At the DFT (PBEsol) level, the step along [-12-10] on the (10-10) surface of Ru (P63/mmc) (unreconstructed, terrace ending in a close pair of planes, one layer high, from the vicinal (30-31) surface with terraces 12.7 Å wide, second lowest-energy edge termination in PBEsol, whose least coordinated atom is Ru with 6 neighbours) shows a step relaxation energy per period (unrelaxed minus relaxed) of 305 meV, a number of extra broken bonds per step period relative to the terraces (3.15 Å cutoff) of 3, a step-edge repeat length of 2.69 Å and a ledge height of 2.33 Å.
At the DFT (PBEsol) level, the B step (close-packed, with a triangular microfacet) on the (111) surface of Cu (Fm-3m) (unreconstructed, one layer high, from the vicinal (331) surface with terraces 5.1 Å wide) shows a step relaxation energy per period (unrelaxed minus relaxed) of 34 meV, a number of extra broken bonds per step period relative to the terraces (3.03 Å cutoff) of 2, a step-edge repeat length of 2.52 Å and a ledge height of 2.06 Å.